DFT results

Calculations on the reaction ZnEt2 → C4H9Zn* + H* (by C-H scission; ZnEt2 = diethylzinc) at a full inhibitor layer of butanethiol (bound by BuSH → C4H9S* + ½ H2; 5.9 per nm²) on clean (110) surface of molybdenum (1.54 nm² supercell) with r²SCAN+rVV10 (remark: the inhibitors move aside, over an unknown barrier) yield an atoms-in-molecules (AIM) charge of the reacting Mo atom at the transition state of 0.36 e, an atoms-in-molecules (AIM) charge of the reacting C atom at the transition state of -0.50 e and an atoms-in-molecules (AIM) charge of the reacting H atom at the transition state of -0.22 e.

With r²SCAN+rVV10, we obtain for the reaction O-H* + MoO2Cl2 → O-MoOCl2(OH)* on hydroxylated (0001) surface of hexagonal La2O3 with 10.0 OH groups per nm² (1.20 nm² supercell) (remark: other bonds change too; the saddle may be that of another motion; the slab has a lower form; the surface has many forms, and lower ones may exist) an atoms-in-molecules (AIM) charge of the reacting Mo atom at the transition state of 2.69 e.

With r²SCAN+rVV10, we obtain for the reaction MoCl5 → MoCl4* + Cl* at a full inhibitor layer of bis(dimethylamino)dimethylsilane (bound by SiMe2(NMe2)2 → SiC4H12N* + C2H6N*; 1.3 per nm²) on uncovered cubic TaN(100) in a distorted form (1.54 nm² supercell) (remark: its electronic state is in doubt; the ideal slab's distortion is peculiar to this cell) an atoms-in-molecules (AIM) charge of the reacting Mo atom at the transition state of 1.21 e and an atoms-in-molecules (AIM) charge of the reacting Cl atom at the transition state of -0.68 e.

With r²SCAN+rVV10, we obtain for the reaction MoO2Br* + H2 → MoHOBr(OH)* on O-MoO2Br*-bearing amorphous HfO2 surface with 6.7 OH per nm², made by O-H* + MoO2Br2 → O-MoO2Br* + HBr (1.19 nm² supercell) (remark: one patch of a glass that a learned potential made) an atoms-in-molecules (AIM) charge of the reacting Mo atom at the transition state of 2.58 e and an atoms-in-molecules (AIM) charge of the reacting O atom at the transition state of -1.09 e.